compound; symmetry; theory; ΔEf [eV/atom]
Fr2NaLuI6; Fm-3m; r²SCAN+rVV10; -1.64
Y2Pd3ZnSn4; P-4m2; r2SCAN; -0.66